Computed values

beta-Si3N4 in P63/m, Ti on Si's site next to a vacancy of N, in its lowest form at each charge by r2SCAN meta-GGA (remark: the supercell may bias an open shell's anisotropy; not checked against measurements) -> dE_f/dε for biaxial strain in the (001) plane, tension positive, q = 0 -16 meV/%, minimum ∂E_form/∂ε over orientations, uniaxial tension along [100] with lateral relaxation, charge state 0 -19 meV/%, strain sensitivity of the defect formation energy under [100] uniaxial tensile stress, signed maximum over orientations (q = 0) 5 meV/%
adsorbate-free Ir(111) surface, ordered monolayer of the alcohol C12H26O (R-OH → RO* + ½ H2, R = dodecyl), 3.93 molecules per nm², 1 per cell by optB88-vdW on rev-vdW-DF2 geometries (remark: not checked against measurements; noisy by about 0.05 eV) -> work function Φ of the uncoated substrate 5.76 eV
hydroxylated monoclinic ZrO2(-111), with 4.5 bridging OH per nm², surface Zr atom (bonded to 6 O, and to Cl of the adsorbate; 1.7 Å below the adsorbate-free surface's top heavy atom; one of 2 alike) beside intact adsorbed Si(nPr)Cl3, coverage 0.75 per nm² by PBEsol ΔSCF on r2SCAN+rVV10 geometries (remark: its lab check passed, but had no case like this; partly dissociated, with a bond stretched by over 18%; at best metastable, as a reacted form is lower; a bond of the surface opens; less sure for a transition metal in a compound) -> XPS chemical shift of Zr 3d5/2 from the substrate component 0.19 eV
GaAs (gallium arsenide), Os dopant on a Ga site, net spin 0 μB at charge +1 and 1 μB at charge 0 by HSE06 hybrid DFT (remark: such barriers missed their lab check, and real ones can be far lower) -> electron capture barrier from Marcus theory (initial charge state +1) 0.31 eV, classical barrier to hole trapping by the defect in charge state 0, from configuration-coordinate curves 0.66 eV, Marcus activation energy for hole capture by the defect in charge state 0 0.54 eV
a-InGaZnO (In:Ga:Zn = 1:1:2), metal atom (of those within 4 Å) whose 1s level changes most at an O vacancy (charge +2) by LAK ΔSCF on r2SCAN geometries (remark: not checked against measurements; a learned potential made the glass; without the cell's charged background, about 0.2 eV higher per unit of positive charge; some sites aren't minima in HSE06; most sites include a lasting rearrangement of the glass) -> ΔEB(Ga 2p) relative to the Ga average in the defect-free film (mean of 6 sites where the atom is Ga) 0.54 eV, ΔEB(Ga 2p) relative to the Ga average in the defect-free film (minimum of 6 Ga sites) 0.26 eV, Eb(Ga 2p, highest of 6 Ga sites) − Eb(Ga 2p, defect-free film mean) 1.03 eV
a-InGaZnO (In:Ga:Zn = 3:2:1), O atom (of a hydroxyl; neighbours Zn at 2.03 Å (which has 4 O), In at 2.23 Å (5 O), In at 2.24 Å (6 O); H at 0.969 Å; 0.97 Å from the defect) at interstitial H (charge +1; as a hydroxyl; nearest metals Zn at 2.3 Å, In at 2.4 Å, In at 2.6 Å, In at 2.7 Å and In at 3.5 Å), 1 eV broadening, energy scale calibrated to ZnO's measured peak by r2SCAN with a full core hole (remark: such values missed their lab check; a learned potential made the glass) -> O K-edge absorption threshold (taken at a cross-section of 0.25 Mb) 533.21 eV, absorption-weighted mean photon energy ⟨E⟩ at the O K edge from 528 to 548 eV 539.31 eV, O K-edge NEXAFS peak position (1st of 3) 534.6 eV, energy position of oxygen K-edge XANES peak 2 of 3 539.1 eV, photon energy at the 3rd of 3 O K-edge absorption maxima 541.5 eV
C in fcc Ag at the Σ = 11 symmetric tilt boundary, GB plane (113), rotation axis [11̄0], one solute atom per 0.70 nm² by RPBE (remark: only its sign in r2SCAN was checked against measurements) -> Rice-Wang change in work of separation per solute atom, solute at its most stable site on either fracture surface (negative if embrittling) -0.05 eV
hafnon (hafnium silicate), Mn dopant on a Hf site, charge 0, spin 3/2, about C2v symmetry, nucleus: O with 1 Si at 1.64 Å, 1 Mn at 2.10 Å and 1 Hf at 2.27 Å, 2.1 Å from the atom with the most spin, mean of 2 alike by r2SCAN on HSE06 geometries (remark: in a test radical the isotropic part was over 25% off the all-electron value) -> a_iso(¹⁷O) -6.98 MHz, electron–nuclear dipolar coupling constant T for ¹⁷O (A∥ = A_iso + 2T) 1.86 MHz
interstitial H near the interface of nitrided SiO2 on Si0.75Ge0.25(110) strained to Si, 5.1 Å into the amorphous SiO2 from interface 2, bonded to 1 O at charge +1, bonded to 1 Si at charge -1 by r2SCAN meta-GGA (remark: one site in one model; its depth differs with its charge; the same calculation in HSE06 missed its lab check) -> +1/-1 trap level above the Si₀.₇₅Ge₀.₂₅ valence band edge 0.18 eV
thermal atomic layer deposition of HfSi on the silicon-terminated HfSi(210) surface (lattice parameters b < c < a) using HfCl₄ followed by SiH₄, doses: 10 Pa for 2 s then 100 Pa for 10 s, with 5 s purges by a mean-field microkinetic model on rev-vdW-DF2 (worse than guessing on published processes) (remark: this model missed its lab check; no growth of HfSi; that may be false, as this functional puts deposition too far uphill) -> net areal density of Hf atoms added per cycle at 400 °C 0.00 atoms/nm², net areal density of Si atoms added per cycle at 400 °C 0.00 atoms/nm²
CdTe (cadmium telluride), Ge dopant on a Cd site, net spin 1 μB at charge +1 and 0 μB at charge 0 by DD-r2SCAN + one-dimensional multiphonon theory with HSE06 coupling (remark: other routes probably dominate; depends on where the coupling is taken; such values missed their lab check badly, and real capture can be far faster) -> direct NMP hole capture cross section, 300 K, charge state 0 1.3e-22 cm²
interstitial O near the interface of SiO₂ on the polar faces of 4H-SiC, 0.6 Å into the amorphous SiO2 from interface 2, the C face, (000-1), of 4H-SiC against SiO2, bonded to 1 C + 2 Si at charge +2, bonded to 2 Si at charge -2 by HSE06 hybrid DFT (remark: one site in one model; this method missed its lab check; includes rebonding) -> configuration coordinate displacement ΔQ for the 0/-2 transition 8.3 amu^½ Å
cubic yttrium oxide in Ia3̄, complex formed by a Ca dopant on an Y site and a Zr dopant on an Y site, in its lowest form at each charge by DD-r2SCAN (remark: not checked against measurements) -> V_rel (q = -1, EF = VBM) -2.6 Å3, relaxation volume ΔV_rel of the -1 charge state, Fermi energy at the conduction band edge -7.3 Å3
In-N bond breaking by H₃PO₄(aq) in InN modeled as an In(OH)₂(H₂O)-NH₂ cluster, 3 further explicit waters, etchant at 1 mol/L, a path on which the metal first binds the new group by LC-ωPBE-D3(BJ)/SMD//B3LYP-D4 (remark: this method missed its lab check; the metal has fewer neighbors than in many solids, so may react far more easily than its film; the metal may hold too few waters; ωB97M-V's barriers on metals are below measured ones) -> log₁₀(k_TST/s⁻¹) per bond (25 °C, [etchant] = 1 M) 2.4
elementary step cyclo[CCCH₂CHCCHCHCH]* + O* -> cyclo[CCCHCHCCHCHCH]* + OH* on the Rh(100) surface by r2SCAN+rVV10//rev-vdW-DF2 (remark: the same calculation in rev-vdW-DF2 missed its lab check) -> energy barrier measured from the isolated adsorbed reactants 1.25 eV
AlN(0001), with OH on three in four of the top Al atoms and H2O on the rest, Cl atom (bonded to Mo; one of 2 alike) of intact adsorbed MoO2Cl2, coverage 1.00 per nm² by HSE06 ΔSCF on r2SCAN+rVV10 geometries (remark: its lab check passed, but had no case like this; the slab has an unscreened polarization field; the surface is metastable, as it has a lower form; the slab's own field lowers the top's lines by roughly 0.55 eV against the substrate's; less sure, as electrons probably drifted into a level that the hole pulls down) -> EB(Cl 2p3/2) (adsorbate-free surface E_vac = 0, calibrated to one experimental line) 203.92 eV
amorphous InGaZnO₄ with a low mass density of 4.75 g cm⁻³, O atom (bonded to 1 In, 1 Ga and 1 Zn; 2.89 Å from the defect) at an O vacancy (charge 0; the missing O was bonded to 2 In and 1 Ga; nearest metals In at 1.5 Å, Ga at 1.7 Å, Zn at 2.5 Å, In at 2.7 Å and Ga at 3.0 Å) by r2SCAN meta-GGA (remark: such values missed their lab check; a learned potential made the glass; includes a lasting rearrangement of the glass) -> oxygen-17 quadrupolar coupling C_Q -3.08 MHz, asymmetry parameter of the nuclear quadrupole interaction 0.82
In-Zn-O in the amorphous phase (In:Zn at. ratio 2:1), O atom (bonded to 4 In; 3.80 Å from the defect) at interstitial H (charge +1; as a hydroxyl; nearest metals In at 2.6 Å, In at 2.6 Å, In at 2.9 Å, In at 3.4 Å and In at 3.5 Å) by r2SCAN meta-GGA (remark: such values missed their lab check; a learned potential made the glass) -> oxygen-17 quadrupolar coupling C_Q -0.56 MHz, asymmetry parameter of the nuclear quadrupole interaction 0.36
Pb2ZrTiO6 in R3m, Fe on Pb's site, on the 3a site with 9 O neighbours at a mean 2.77 Å, in the growth that favours it most, with chemical potentials relative to the elements of -0.53 eV for Fe and 0 eV for Pb by r2SCAN with HSE06 band edges (remark: not converged with the cell's size; a lower state may be missing; not checked against measurements) -> E_f(q = -2, EF = E_VBM) 7.87 eV
wurtzite (B4) ZnO with a bare (101̄0) surface, Al atom (in C2H6Al; bonded to 2 C, and to 2 O of the surface) of the adsorbed product of the step AlMe3 → AlMe2* + Me*, coverage 0.75 per nm² by PBEsol ΔSCF on r2SCAN+rVV10 geometries (remark: not checked against measurements; the product may have lower forms) -> Al 2p3/2 XPS binding energy relative to that of Al with 3 C neighbours in trimethylaluminium vapour -0.84 eV
V_Al defect in the interface region of a-Al₂O₃ on a-InGaZnO₄, 1.8 Å into the amorphous Al2O3 from interface 1 by HISS (remark: one site in one model; shallow levels aren't counted; includes a wider rearrangement of the stack) -> thermodynamically stable charge state with EF at the valence band maximum of amorphous InGaZnO₄ 0.00 e, q at EF = E_CBM of amorphous InGaZnO₄ -3 e
In-O bond breaking by HCl(aq) in In₂O₃ modeled as an InCl₂(H₂O)-OIn(OH)₂(H₂O) cluster, 3 further explicit waters, etchant at 1 mol/L, its parts already together, a path on which the metal first binds the new group by PBE0-D3(BJ)/SMD//B3LYP-D4 (remark: this method missed its lab check; the change with temperature is unreliable; the metal has fewer neighbors than in many solids, so may react far more easily than its film; the metal may hold too few waters; ωB97M-V's barriers on metals are below measured ones; forms with a further bridge, which can be much lower, were left out) -> log10 of the Eyring rate constant per bond (s⁻¹) at 80 °C and 1 M preassociated etchant 7.9
Ga_As defect near the Al₂O₃-on-In₀.₅Ga₀.₅As(110) interface, 5.1 Å into the In0.5Ga0.5As from interface 1, the upper (110) face of In0.5Ga0.5As against Al2O3, at a site bonded to 2 Ga + 2 In by HSE06 hybrid DFT (remark: one site in one model) -> net magnetic moment (spin only) in charge state +1 1 μB, nearest-neighbor distance of the Ga atom, to Ga, charge state +1 2.462 angstrom, Q(Ga) from IAO analysis, charge state +1 -0.07 e, maximum Hirshfeld spin moment on a single atom (Ga), charge state +1 0.24 μB
Si(111), with one OH on each top Si atom, band of the symmetric Mo-O stretch of O bonded to Mo (one mode per cell) at the reacting site after the step O-H* + MoO2Cl2 → O-MoO2Cl* + HCl, 1.2 nm² cell by r2SCAN+rVV10 (remark: an idealized termination; the product may have lower forms) -> harmonic vibrational wavenumber ν̃ 991 cm⁻¹, harmonic wavenumber with deuterium substituted for hydrogen 991 cm⁻¹